First-principles data

cadmium chloride, two-dimensional crystal, two layers, turned 180°, Cl over Cd by r²SCAN → ionization potential 8.33 eV
calcite-type scandium borate in #167 by GGA-PBEsol → formation energy -3.11 eV per atom
ordered Na0.5Li0.5AsSe2 in #8, 1 + 1 superlattice by AM05 → hole mass (harmonic mean over directions) 0.444 m_e
ordered In0.5Ga0.5Se, two-dimensional crystal, two layers, parallel, Se over Se by r²SCAN+rVV10 (remark: doubtful) → ionization potential 6.16 eV
ordered PtSe0.5S0.5Te in #156, 1 + 1 superlattice by PBE+D3(BJ) → density 9.990 g/cm³, mean distance to the nearest neighbour 2.577 Å, lattice constant a 3.881 Å, lattice constant c 9.639 Å, mean distance from Se to its 3 nearest neighbours 2.575 Å, mean distance from S to its 3 nearest neighbours 2.512 Å
SnPbSSe in #6, 2 + 2 superlattice by rVV10 → density 6.408 g/cm³, mean distance to the nearest neighbour 2.907 Å, lattice constant a 4.331 Å, lattice constant b 4.284 Å, lattice constant c 12.21 Å, β of the conventional cell 91.13 °
SbGaSe2Te, two-dimensional crystal, two layers, turned 180°, Se over Sb by PBEsol+D3 (remark: doubtful) → work function 4.07 eV
ordered W0.5Mo0.5SeS in #156, 2 + 2 superlattice by GGA-PBE (remark: doubtful: it includes the strain energy of another functional's geometry) → formation energy -0.71 eV per atom
platinum diselenide, two-dimensional crystal, two layers, turned 180°, Se over Se by PBE+D3(BJ) → calculated smallest direct gap 1.045 eV
CsRbAu2Te2 in Pmm2, 1 + 1 superlattice by r²SCAN (remark: doubtful: it includes the strain energy of another functional's geometry) → formation energy -0.81 eV per atom
ordered In0.5Al0.5Sb0.25As0.25P0.5 in #25, 2 + 2 superlattice by PET-OMat-S (machine-learned potential) → volume 26.3 Å³ per atom
LaYNi2C4 in Pmm2, 2 + 2 superlattice by PET-OMat-S (machine-learned potential) → formation energy -0.34 eV per atom
Li2CuHgSb2 in #156, 1 + 1 superlattice by SevenNet-0 (machine-learned potential) → formation energy -0.30 eV per atom
Y2MnNiO6 in #164, 2 + 2 superlattice by PET-OMat-S (machine-learned potential) → bulk modulus 145 GPa
SnCdS2 in #166 by GGA-PBEsol → lattice constant a 3.975 Å, lattice constant c 19.11 Å, density 5.624 g/cm³, mean distance to the nearest neighbour 2.763 Å, mean distance from S to its 6 nearest neighbours 2.795 Å
NiSO, two-dimensional crystal, two layers, turned 180°, O over Ni by rev-vdW-DF2 (remark: doubtful) → work function 5.40 eV